Calculated properties

crystal	symmetry	case	functional	remark	result
ZnPd2O4	I41/amd	-	r2SCAN	-	largest atomic magnetic moment 0.52 Bohr magnetons; magnetisation μ0M 0.00 T; energy of the lowest non-ferromagnetic order relative to the ferromagnetic state -8 meV per magnetic atom
Y2Pt2In	P4/mbm	-	PBE	-	magnetization M 0.00 μB/atom
rubidium hexafluorobismuthate (RbBiF6)	P4_2/m	-	PBE0	-	calculated min. direct gap 6.48 eV; calculated band gap including spin-orbit coupling 6.52 eV; crystal density 4.19 g/cc; energy relative to the most stable decomposition products -95 meV atom⁻¹
WCdSr2O6	C2/m	-	r2SCAN	-	magnetization M 0.00 μB/atom
Pa3Fe4RbO12	Amm2	-	r²SCAN+U	-	magnetization M 0.00 μB/atom
Co2NaSbO6	Fdd2	nonmagnetic calculation	r²SCAN+U	-	calculated bandgap 1.91 eV
ZnSr2P2	Pmmn	-	HSE06	-	calculated bandgap 1.08 eV
CrPdNaF6	P4_2nm	-	a test of r²SCAN+U's magnetic order (no splitting calculated)	-	average altermagnetic spin splitting (HSE06) 0.000 eV
Zn3H2Cl4	P42/m	-	HSE06	-	calculated bandgap 4.88 eV
BiTlMg	P4/nmm	-	r²SCAN+rVV10	-	calculated min. direct gap 0.81 eV
lithium metaborate (LiBO2)	C2/c	-	r²SCAN+rVV10	-	shear modulus 53 GPa; elastic modulus (E) 128 GPa
V3Cr2Se6	C2/m	-	r2SCAN	-	mean atomic volume 19.3 Å3/atom
MgCdGe2P4	I-4	-	HSE06	-	calculated min. direct gap 2.15 eV
Rh3Y2La5	I2_13	-	r2SCAN	-	largest atomic magnetic moment 0.09 Bohr magnetons; magnetisation μ0M 0.06 T; Fermi-level spin polarization magnitude 10 %; energy of the lowest non-ferromagnetic order relative to the ferromagnetic state 5 meV per magnetic atom
Zn13Ni4Ca2	R3m	-	r2SCAN	-	mean atomic volume 14.8 Å3/atom
Rb3NiO6	C2	-	r²SCAN+U	-	crystal density 2.95 g/cc; energy relative to the most stable decomposition products 59 meV atom⁻¹
trigonal trimagnesium diarsenide	-	-	r²SCAN+rVV10	-	magnetization M 0.00 μB/atom
NaGaTe2	I4/mcm	-	HSE06 with spin-orbit coupling	-	minimum direct gap minus fundamental gap from HSE06 with spin-orbit coupling 0.28 eV; HSE06 energy gap without minus with spin-orbit interaction 0.10 eV
TiNaCs2F6	C2/m	-	r²SCAN+U	the magnetic order is undecided	magnetization M 0.10 μB/atom
Cu2Hg2Se2IBr	P21	-	HSE06+D3	-	calculated min. direct gap 1.81 eV; crystal density 7.30 g/cc; energy relative to the most stable decomposition products 19 meV atom⁻¹
ordered Be3As1.5P0.5	P4_2/nmc	-	diffusion Monte Carlo on cohesion (with LDA's fixed nodes)	-	DMC cohesive energy 3.38 eV atom⁻¹
BaLi4P2	R-3m	-	HSE06	-	calculated bandgap 1.35 eV
Co3BaO4	P2/m	-	r²SCAN+U	-	calculated bandgap 1.69 eV
Al3FeSc3Si2	P-62m	-	PBE	-	magnetization M 0.00 μB/atom